DFT results

Formula, Case, Functional, Remark, Energy of the transition state relative to the gas-phase reactant [eV]
the reaction HCOOH* → COOH* + H* on Ir(111) precovered with 7.8 CO per nm², 1.03 nm² cell, optB88-vdW//rev-vdW-DF2, "the same calculation in rev-vdW-DF2 missed its lab check on clean surfaces' barriers; the layer rearranges into a higher form than its reference, and a lower one may exist; any barrier to entering the layer is left out; the saddle is mainly another motion than the bond's breaking", 0.25
the reaction Mo(CH2CHCHCH2)3* → Mo(CH2CHCHCH2)2(CH2CHCCH2)* + H* on Mo(110) precovered with 1.7 CH2CHCHCH2 per nm², 1.75 nm² cell, r2SCAN+rVV10//rev-vdW-DF2, the same calculation in rev-vdW-DF2 missed its lab check on clean surfaces' barriers; any barrier to entering the layer is left out, -3.69
H2O* → OH* + H* on Ru(0001) with 1.3 hfac ligands per nm² preadsorbed, "1.59 nm² cell, hfac: hexafluoroacetylacetonate", RPBE//rev-vdW-DF2, "the barrier may be too high, as the path starts above the reactants' lowest state; any barrier to entering the layer is left out", 0.77
O2_ad → 2 O_ad on Rh(211) with a preadsorbed Cl layer of 5.6 atoms nm⁻², cell cross-section 1.07 nm^2, optB88-vdW//rev-vdW-DF2, the same calculation in rev-vdW-DF2 missed its lab check on clean surfaces' barriers; any barrier to entering the layer is left out; the saddle is mainly another motion than the bond's breaking, -0.92